Computed values

A Si atom (in C5H15N2Si; bonded to 2 N and C, and to O of the surface) of the adsorbed product of the step O-H* + SiMe2(NMe2)2 → O-SiMe(NMe2)2* + CH4 on α-cristobalite SiO2(101) slab with single (Q3) silanols at a coverage of 4.9 nm⁻² (coverage 0.61 per nm²) was studied in r2SCAN ΔSCF on r2SCAN+rVV10 geometries (remark: its lab check passed, but had no case like this; the product may have lower forms), where its Si 2p3/2 binding energy (referenced to the vacuum level of the adsorbate-free surface, calibrated to one measured line) equals 107.01 eV, its ΔEB(Si 2p3/2) relative to the substrate line equals -1.63 eV, its Si 2p3/2 CLS in the initial-state approximation, relative to the substrate peak equals -1.30 eV and its screening component of the substrate-referenced silicon 2p3/2 binding-energy shift equals -0.33 eV. Within r2SCAN ΔSCF on r2SCAN+rVV10 geometries, a Si atom (bonded to 3 Cl and Si; one of 2 alike) of intact adsorbed Si2Cl6 on clean NiSi(010) slab (Miller indices referred to the Pnma cell with b shortest) (coverage 0.89 per nm²) (remark: its lab check passed, but had no case like this; the thin slab distorts; the surface is metastable, as it has a lower form; at best metastable, as a reacted form is lower) is found to have a BE(Si 2p3/2) relative to the Fermi edge with single-line experimental calibration of 103.14 eV, a ΔEB(Si 2p3/2) relative to the substrate line of 3.57 eV, a Si 2p3/2 CLS in the initial-state approximation, relative to the substrate peak of 2.52 eV and a screening component of the substrate-referenced silicon 2p3/2 binding-energy shift of 1.05 eV. Within r2SCAN ΔSCF on r2SCAN+rVV10 geometries, a surface Si atom (bonded to 3 Co and Si, and to Cl and W of the adsorbate; 0.1 Å above the adsorbate-free surface's top heavy atom) beside reacted WCl5 (split into Cl2W (on Co and Si), 2 × Cl (on Si) and Cl (on Co and Si)) on bare CoSi2(111) slab whose topmost trilayer is Si–Co–Si (coverage 0.91 per nm²) (remark: its lab check passed, but had no case like this; other products may be lower) is found to have a BE(Si 2p3/2) relative to the Fermi edge with single-line experimental calibration of 99.60 eV, a ΔEB(Si 2p3/2) relative to the substrate line of 0.21 eV, a Si 2p3/2 CLS in the initial-state approximation, relative to the substrate peak of 0.13 eV and a screening component of the substrate-referenced silicon 2p3/2 binding-energy shift of 0.08 eV. Within HSE06 ΔSCF on r2SCAN+rVV10 geometries, a surface Si atom (bonded to 4 Si and Cl; 2.9 Å below the adsorbate-free surface's top heavy atom) beside intact adsorbed imidazole on Si(100)-(2×1), with one Cl on each dimer atom (coverage 0.85 per nm²) (remark: a bond of the surface opens) is found to have a Si 2p3/2 binding energy (referenced to the vacuum level of the adsorbate-free surface, calibrated to one measured line) of 105.42 eV and a ΔEB(Si 2p3/2) relative to the substrate line of 0.35 eV. Within PBEsol ΔSCF on r2SCAN+rVV10 geometries, a Si atom (in C2H6Si; bonded to 2 C, and to 3 Ru of the surface) of the adsorbed product of the step SiMe3* → SiMe2* + Me* (earlier: SiMe3(NMe2) dissociates at its bond to NMe2) on bare (0001)-oriented ruthenium surface (coverage 0.99 per nm²) (remark: its lab check passed, but had no case like this; the product may have lower forms) is found to have a BE(Si 2p3/2) relative to the Fermi edge with single-line experimental calibration of 99.25 eV. Within r2SCAN ΔSCF on r2SCAN+rVV10 geometries, a surface Si atom (bonded to 3 N, and to Ru of the adsorbate; 0.1 Å below the adsorbate-free surface's top heavy atom) beside intact adsorbed RuCp2 on bare (0001) face of beta-Si3N4 (coverage 0.67 per nm²) (remark: its lab check passed, but had no case like this; the surface is metastable, as it has a lower form; partly dissociated, with a bond stretched by over 18%) is found to have a Si 2p3/2 binding energy (referenced to the vacuum level of the adsorbate-free surface, calibrated to one measured line) of 107.04 eV, a ΔEB(Si 2p3/2) relative to the substrate line of 0.23 eV, a Si 2p3/2 CLS in the initial-state approximation, relative to the substrate peak of 0.75 eV and a screening component of the substrate-referenced silicon 2p3/2 binding-energy shift of -0.52 eV. Within r2SCAN ΔSCF on r2SCAN+rVV10 geometries, a surface Si atom (bonded to 2 Si and 4 Ti, and to Mo of the adsorbate; 0.1 Å below the adsorbate-free surface's top heavy atom; one of 2 alike) beside reacted MoF6 (split into F4Mo (on Si and Ti) and 2 × F (on Ti)) on bare C54-TiSi2(001) (coverage 0.64 per nm²) (remark: its lab check passed, but had no case like this; the thin slab distorts; the surface is metastable, as it has a lower form; other products may be lower) is found to have a BE(Si 2p3/2) relative to the Fermi edge with single-line experimental calibration of 99.12 eV, a ΔEB(Si 2p3/2) relative to the substrate line of 0.14 eV, a Si 2p3/2 CLS in the initial-state approximation, relative to the substrate peak of 0.17 eV and a screening component of the substrate-referenced silicon 2p3/2 binding-energy shift of -0.03 eV. A Si atom (bonded to 3 H and N, and to O of the surface) of intact adsorbed SiH3(NiPr2) on hydroxylated m-HfO2(-111) slab with 2.3 singly coordinated and 2.3 bridge-bonded OH groups per nm² of surface (coverage 0.76 per nm²) was studied in r2SCAN ΔSCF on r2SCAN+rVV10 geometries (remark: its lab check passed, but had no case like this), where its Si 2p3/2 binding energy (referenced to the vacuum level of the adsorbate-free surface, calibrated to one measured line) equals 105.89 eV.